Calculated properties

Calculations on tetragonal intermetallic FePt4Pd4 (I4/mmm) with DFT (PBEsol) yield a formation energy from the elements of -0.10 eV atom⁻¹. Calculations on a (10-10)-oriented surface of hexagonal intermetallic Hf3Ir2CuAl3 (P-62m) (film thickness 18.6 Å) with v2-sregTM yield a near-Fermi-level density of states (DOS, window half-width ≈ 0.2 eV) of 0.512 states/eV per atom. With DFT (r2SCAN), we obtain for a (100)-oriented surface of tetragonal PdBaSiGe2 (I4mm) (film thickness 9.0 Å) a surface formation energy of 0.76 J m-2. With DFT (r2SCAN), we obtain for orthorhombic intermetallic Pt5AgZn6 (Cmmm) a formation energy from the elements of -0.53 eV atom⁻¹. Calculations on tetragonal intermetallic MnCo2PdNi4 (P-4m2) with DFT (r2SCAN) yield a near-Fermi-level density of states (DOS, window half-width ≈ 0.4 eV) of 0.880 states/eV per atom, a spin polarization P close to the Fermi level of -64.15 % and a max. atomic spin moment ms of 3.517 μB. Calculations on monoclinic PtTaSe2Te2 (Pm) with rev-vdW-DF2 yield a V/N of 24.5 Å3/atom. Calculations on a (11-20)-oriented surface of rhombohedral intermetallic NiCu2Al (R3m) (film thickness 6.5 Å) with EAM (force field) yield a surface formation energy of 1.57 J m-2. Calculations on orthorhombic RuBC (Amm2) with vdW-DF3-opt1 yield a near-Fermi-level density of states (DOS, window half-width ≈ 0.4 eV) of 0.614 states/eV per atom. With DFT (r2SCAN), we obtain for the (001) surface of Mg2BN2Br (C2/c) (12.2 Å film) a VBM depth below vacuum of 6.05 eV. Calculations on a neutral missing Pd atom (site 2 of 2) in orthorhombic barium palladium germanide BaPd3Ge (Imma) (30 atoms/cell) with DFT (r2SCAN) yield an average outward displacement of the defect's nearest neighbors of 0.015 angstrom and a maximum host-atom displacement Δr_max of 0.143 angstrom. Calculations on a neutral Ga-on-Au antisite (8-fold site) in triclinic gold gallium antimonide Au8Ga2Sb (P-1) (33-atom simulation cell, with respect to the elemental phases) with hybrid DFT (HSE06) (remark: doubtful: it includes the strain energy of another functional's geometry) yield a formation enthalpy of 0.38 eV. Calculations on the (100) surface of MnCu2Zn6 (C2/m) (10.5 Å film) with MACE-MPA-0 (machine-learned potential) (remark: not the ground state) yield a surface formation energy of 1.02 J m-2.